PdSbSe (space group P213) | r2SCAN | ε″ (interband, 0.5 eV): 84 | ε″ (interband, 0.75 eV): 39 | ε″ (interband, 1 eV): 22 | ε″ (interband, 1.25 eV): 20 | ε″ (interband, 1.5 eV): 23 | ε″ (interband, 2 eV): 15
Er3Ni6Al2 (space group Im-3m) | r2SCAN | ε″ (interband, 0.5 eV): 87 | ε″ (interband, 0.75 eV): 65 | ε″ (interband, 1 eV): 36 | ε″ (interband, 1.25 eV): 25 | ε″ (interband, 1.5 eV): 24 | ε″ (interband, 2 eV): 31
ZrNiBN (space group P4/nmm) | r2SCAN | ε″ (interband, 0.5 eV): 29 | ε″ (interband, 0.75 eV): 23 | ε″ (interband, 1 eV): 17 | ε″ (interband, 1.25 eV): 17 | ε″ (interband, 1.5 eV): 18 | ε″ (interband, 2 eV): 15
Y4GeAsS2 (space group P2/m) | r2SCAN | ε″ (interband, 0.5 eV): 2.8 | ε″ (interband, 0.75 eV): 1.2 | ε″ (interband, 1 eV): 2.0 | ε″ (interband, 1.25 eV): 3.5 | ε″ (interband, 1.5 eV): 6.4 | ε″ (interband, 2 eV): 7.4